Computed values

Crystal  Symmetry  System  Functional  Remark  Result
clean ruthenium (0001) versus OH-terminated amorphous HfO2 (6.7 OH/nm²)  -  initial uptake of (cyclopentadienyl)tris(dimethylamido)hafnium after the inhibitor (dimethylamino)trimethylsilane (100 Pa; a layer with a one-molecule gap in each cell wherever it stays), gas-phase precursor at a pressure of 10 Pa  transition-state theory on rev-vdW-DF2//r2SCAN+rVV10 (no better than guessing on published processes)  this method missed its lab check on sticking probabilities; first steps on ideal surfaces, not a film's selectivity; one patch of a glass that a learned potential made; this approach missed its lab check on selectivity; uptake on HfO2 is rough  log10 of the uptake rate on Ru(0001) over that on HfO2 (150 °C) 10.7; log10 of the uptake rate on Ru(0001) over that on HfO2 (250 °C) 10.8
•C≡Si3 defect near the interface of SiO2 on polar-face 4H-SiC in model 3  -  0.8 Å into the 4H-SiC from interface 2, the C face, (000-1), of 4H-SiC against SiO2, total charge 0, reaction: C• + H2 → C-H + H  DFT (r2SCAN)  one path at one site in one model; the same calculation in HSE06 missed its lab check  energy of the initial state relative to the neutral dangling bond alone and H2 in the gas 0.78 eV; energy of the transition state relative to the neutral dangling bond alone and H2 in the gas 0.84 eV; energy of the final state relative to the neutral dangling bond alone and H2 in the gas 0.67 eV; reaction energy from separated reactants to separated products 0.35 eV
pyridine adsorbed on amorphous SiO2 with 2.1 OSiMe3 and 2.1 OH per nm²  -  coverage 0.69 per nm², intact  RPBE-D3//r2SCAN+rVV10  not checked against measurements; distant slab atoms move, so it may depend on the cell's size; one small patch, and a learned potential made the glass; the surface is metastable, as it has a lower form  adsorption energy (negative if bound) -0.75 eV
short-circuited metal-ferroelectric-metal capacitor of P4mm BaTiO3(001) with SrO-terminated SrIrO3(001) as the metal  -  17 cation planes thick, ending in TiO2, cubic perovskite SrIrO3 strained to fit the film, abrupt single-domain model, at the interface that the polarization points away from  r2SCAN+rVV10  not checked against measurements  distance from the film's outermost cations to the electrode's first plane 1.96 Å; buckling of the electrode's first plane 0.08 Å; Bader charge of the nearer half of the electrode 1.36 e/nm²; mean Bader charge of the film's outermost O -1.32 e; greatest height of the film's O beyond its outermost cations 0.11 Å
substitutional carbon impurity on a host site 4.6 Å below the stepped (211) face of iridium  -  C moves off-site on relaxation  rev-vdW-DF2  -  height of C above the clean surface's top atoms -2.77 Å; displacement of C from the lattice site 2.23 Å; distance from C to the nearest Ir 2.00 Å; Bader charge of C -0.49 e; largest displacement of a host atom 0.37 Å
NH2NH* → NHNH* + H* on Mo(321)  -  -  rev-vdW-DF2  not checked against measurements  reaction energy (each species adsorbed separately) -0.76 eV
GaN(0001) surface precovered with 3/4 ML OH and 1/4 ML H2O atop Ga, with 1.9 HF per nm² then adsorbed  -  removal of one surface atom as NH3(g), simulation cell with a 1.05 nm² cross-section parallel to the surface  r2SCAN+rVV10  not checked against measurements; an upper bound; the polar slab has an unscreened field; the starting surface has a lower form  removal energy (at the easiest site found, with any ligands taken from the surface) 2.38 eV
Pca2₁ HfO2 with 3.12% Ba on cation sites, compensated by vacancies on 1.56% of O sites  -  (111) film, +2% biaxial strain, Hf31BaO63 SQS cell, single domain, axis 1 = long axis, axis 3 ∥ P (fluorite reference)  DFT (LDA)  not checked against measurements  elastic constant C11 345 GPa; elastic constant C22 367 GPa; elastic constant C33 370 GPa; elastic constant C23 117 GPa; elastic constant C13 102 GPa; elastic constant C12 127 GPa
FE BaTiO3 (tetragonal, P4mm, (001) orientation) between the Rh-terminated faces of two RhAl(001) electrodes shorted together  -  monodomain ferroelectric of 17 cation planes with TiO2 terminations, CsCl-type RhAl epitaxially strained to it, atomically sharp interfaces  TASK on r2SCAN+rVV10 geometries  the same calculation in r2SCAN+rVV10 missed its lab check; the electrode is strained by up to 5.7%; carriers spilled into the film in r2SCAN+rVV10, so barriers and fields reflect a pinned band edge, not the interface; includes any change in the interface's bonding  change in the electron barrier on polarization switching (pointing away from the electrode minus toward it) 0.60 eV
breakdown of CHOH already adsorbed on copper (111) into CH* and OH*  -  -  r2SCAN+rVV10//rev-vdW-DF2  the same calculation in rev-vdW-DF2 missed its lab check  activation barrier from the adsorbed reactant 0.84 eV
Hf(HI)(NH)I2* on Hf/N-terminated HfN(100)  -  -  rev-vdW-DF2  the program warned about an electronic state  net Bader charge on the adsorbate -1.01 e; work function change on adsorption (one adsorbate per 1.03 nm²) 1.17 eV; highest harmonic wavenumber of the adsorbate 3426 cm-1
attack of aqueous OH⁻ on SiGe beneath its native oxide (modeled by the Ge(OSiH3)2(SiH3)-SiH3 cluster) with rupture of the Ge–Si bond  -  microsolvated by 3 extra waters, 1 mol/L etchant, associative route, not the most favorable path found  PBE0-D3(BJ)/SMD//B3LYP-D4  this method missed its lab check; ωB97M-V's barriers for Ge and SiGe are far above those from measured etch rates  Gibbs energy barrier at 25 °C (largest rise from the reactants or any minimum reached first) 70.8 kJ/mol
gas-phase reaction NbCl5 → NbCl4 + Cl  -  -  a collision-limit estimate on r2SCAN-D4//PBE0-D3(BJ) with Lindemann falloff  not checked against measurements  log10 of an upper bound on the rate constant in s⁻¹ (300 °C, in 100 Pa of N2) -10.3
(31-42)-twin boundary in A3-structured Os  -  -  DFT (PBEsol)  the same calculation in r2SCAN missed its lab check  grain boundary energy 2.713 J/m²
the gas-phase dissociative ionization e⁻ + GeMe2(iPr) → GeMe(iPr)⁺ + CH3 + 2 e⁻  -  -  PBE0-D3(BJ)//ωB97X-D3(BJ)  not checked against measurements  thermochemical threshold energy at 0 K 9.55 eV
amorphous Ta2O5 film surface with an areal OH density of 4.7/nm²  -  reaction O-[C3H9Si]* + Ru(EtCp)2 → O-Ru(EtCp)* + [C3H9Si]EtCp (Ru(EtCp)2 = bis(ethylcyclopentadienyl)ruthenium) at a full inhibitor layer of (dimethylamino)trimethylsilane (bound by SiMe3(NMe2) + H* → SiC3H9* + C2H7N; 3.9 per nm²), cell footprint 1.27 nm²  optB88-vdW//r2SCAN+rVV10  not checked against measurements; from a constrained structure, not a true saddle; one patch of a glass that a learned potential made; the slab has a lower form  transition-state energy (relative to the separated reactants) 5.55 eV
gaseous (1,3-cyclohexadiene)(methylcyclopentadienyl)iridium (Ir(MeCp)(chd))  -  C atom (bonded to H, 2 C and Ir; C-C 1.42 to 1.43 Å, C-Ir 2.27 Å; one of 2 alike), free molecule  r2SCAN+rVV10  -  bond length C-H 1.08 Å
reaction H3PO4 + GeF3(OSiH3) → P(O)(OH)2(OGeF3) + SiH3(OH) in aqueous solution  -  in pure water, 1 M undissociated molecules, continuum solvation only  DLPNO-CCSD(T)/CBS//B3LYP-D4 plus ωB97M-V/SMD solvation  checked against only a few measurements  Gibbs energy of reaction at 25 °C 20.9 kJ/mol
Si2N2O  Cmc21  C on N's site next to a vacancy of N, charge -1, spin 1/2, about C1 symmetry, nucleus: N with 3 Si at 1.69 to 1.74 Å, 1.72 Å from the atom with the most spin  r2SCAN on HSE06 geometries  -  quadrupole coupling eQVzz/h of ¹⁴N -1.81 MHz; net spin on the atom (in its Voronoi cell) 0.033 electrons
RuAl  Pm-3m  Pt diffusing by the vacancy mechanism, replacing aluminum, with an aluminum-site vacancy as its partner  DFT (r2SCAN)  a structure wasn't relaxed in its final electronic state  Bader charge of Pt (at the transition state) -1.89 e; magnetic moment of Pt (at the transition state) 0.0 μB; relaxation volume (at the transition state) 4.8 Å³; shortest Pt-Al distance (at the transition state) 2.56 Å; shortest Pt-Ru distance (at the transition state) 2.63 Å
Ru4Al3B2  P4/mmm  r2SCAN structure  PBEsol + Boltzmann transport with a constant mean free path  the same calculation in r2SCAN missed its lab check; the mean Hall coefficient's sign depends on the scattering that is assumed; so anisotropic that a polycrystal's value can lie far from the mean  ordinary weak-field Hall coefficient at 295 K (negative if electron-like) (field along a) 3.39 ×10⁻¹⁰ m³/C; ordinary weak-field Hall coefficient at 295 K (negative if electron-like) (field along c) -6.44 ×10⁻¹⁰ m³/C; ordinary weak-field Hall coefficient at 295 K (negative if electron-like) (averaged over directions) 0.115 ×10⁻¹⁰ m³/C
(100) germanium with a 2×1 dimer reconstruction and every dimer atom singly H-terminated  -  etch step (*Ge)GeF3 + H2O(g) → *GeH + GeF3(OH)(g) (H2O breaking the last Ge-Ge back bond; once the site has reacted with 2 HF), computational cell spanning 1.28 nm² in the surface plane  r2SCAN+rVV10  its k-points omit Γ, so the gap may be too wide; may include the relief of strain in an etched pit  highest occupied level of the slab (after the step, with any gaseous product gone, relative to vacuum) -4.94 eV; lowest unoccupied level of the slab (after the step, with any gaseous product gone, relative to vacuum) -3.44 eV
the gas-phase dissociation RhO2 → RhO + O  -  -  r2SCAN-D4//ωB97X-D3(BJ)  not checked against measurements  bond dissociation energy at 0 K 4.63 eV
bare CoSi2(111), ending in a Si-Co-Si trilayer  -  C atom (in C4F5; bonded to 2 F and C, and to Si of the surface; one of 2 alike) of reacted hexafluorobutadiene (split into C4F5 (on Co and Si) and F (on Si)), coverage 0.91 per nm²  RPBE ΔSCF on r2SCAN+rVV10 geometries  not checked against measurements; other products may be lower  core-level C 1s binding-energy shift (relative to C bonded to 2 F and C in gaseous C4F6, after adding the adsorbate-free surface's work function) -3.41 eV
the gas-phase dissociative ionization e⁻ + MoO2ClI → MoO2Cl⁺ + I + 2 e⁻  -  -  PBE0-D3(BJ)//ωB97X-D3(BJ)  not checked against measurements  thermochemical threshold energy at 0 K 12.25 eV
gas-phase DEA channel CF3CH2OCF2CHF2 + e⁻ → CF3CH2OCF2 + CHF2⁻  -  parent molecule: 1,1,2,2-tetrafluoroethyl 2,2,2-trifluoroethyl ether  ωB97M-V//ωB97X-D3(BJ)  not checked against measurements  thermochemical threshold energy at 0 K 3.32 eV
the reaction CH2NHC* → CH2NC* + H* on Ni-terminated δ-Ni2Si(100) (axes b < a < c)  -  -  rev-vdW-DF2  -  N-H distance in the transition state (breaking bond) 1.48 Å; magnitude of the transition state's imaginary frequency (rigid slab) 1002 cm-1; net Bader charge on the adsorbate in the transition state -0.58 e; zero-point correction to the forward barrier -0.22 eV
amorphous In-Zn oxide (In:Zn = 1:3)  -  O atom (of a hydroxyl; neighbours Zn at 1.99 Å (which has 4 O), Zn at 2.01 Å (4 O), Zn at 2.02 Å (4 O); H at 0.995 Å; 1.0 Å from the defect) at interstitial H (charge +1; as a hydroxyl; nearest metals Zn at 2.5 Å, Zn at 2.5 Å, Zn at 2.5 Å, Zn at 2.6 Å and Zn at 2.7 Å)  DFT (r2SCAN)  not checked against measurements; a learned potential made the glass; without the cell's charged background, about 0.2 eV higher per unit of positive charge; with the core hole its sign may differ  initial-state O 1s binding-energy shift (relative to its element's mean in the defect-free film) 0.98 eV; initial-state O 1s binding-energy shift (relative to the same atom without the defect) 0.79 eV
Si-terminated NiSi2(111) slab with Br substituted at one Si site 3.0 Å below the surface  -  -  RPBE on rescaled rev-vdW-DF2 geometries  the same calculation in rev-vdW-DF2 missed its lab check on pure metals  substitution energy (Br taken from gaseous HBr minus ½ H2, Si returned to solid Si) 3.62 eV; segregation energy (from the like site 4.6 Å deep, negative if this site is favored) -0.10 eV
a-InGaZnO (In:Ga:Zn = 4:2:3)  -  Ga atom (with a share of the trapped electrons; neighbours O at 1.85, 1.96 and 1.98 Å; nearest metal Zn at 2.46 Å; 2.91 Å from the defect) at an O vacancy holding one H (charge -1; as H on metal; the missing O was bonded to 2 In and 1 Ga; nearest metals In at 1.9 Å, In at 2.1 Å, Ga at 2.9 Å, In at 3.1 Å and Ga at 3.2 Å)  HSE06 ΔSCF on r2SCAN geometries  not checked against measurements; a learned potential made the glass; it may ionize in a larger cell; metals trap two of the electrons, and in HSE06 such forms are almost never as stable as charge +1; includes a lasting rearrangement of the glass; without the cell's charged background, about 0.2 eV higher per unit of positive charge  core-level Ga 2p binding-energy shift (relative to its element's mean in the defect-free film) -0.65 eV
layer-ordered wurtzite GaN with Sc on 33.3% of cation sites, filling one basal plane after the next adjacent one  -  no applied stress or strain, Ga32Sc16N48 cell, mono-domain  r2SCAN+rVV10  -  clamped-ion piezoelectric constant e33 -0.94 C/m²; internal-strain part of the piezoelectric constant e33 1.93 C/m²; clamped-ion elastic constant C33 368 GPa
amorphous In-Ga oxide (In:Ga = 1:5)  -  O atom (bonded to 3 Ga; 3.52 Å from the defect) at an O vacancy holding two H (charge +2; as one H on metal and a hydroxyl; the missing O was bonded to 3 Ga; nearest metals Ga at 2.0 Å, Ga at 2.2 Å, Ga at 2.6 Å, Ga at 3.2 Å and Ga at 3.4 Å)  HSE06 on r2SCAN geometries  such values missed their lab check; a learned potential made the glass  quadrupole coupling C_Q of ¹⁷O 5.48 MHz